Simulation summary

Calculations on the N-decorated (11$\bar{2}$3)[1$\bar{1}$00] symmetric tilt grain boundary in hcp Ru (interstitial, 3.63 solute atoms/nm²) with r2SCAN meta-GGA yield a min. N-Ru interatomic distance, d$_{min}$ of 1.99 Å, a q$_{Bader}$(N solute) of -1.04 e and a normal expansion relative to the clean grain boundary of 0.19 Å.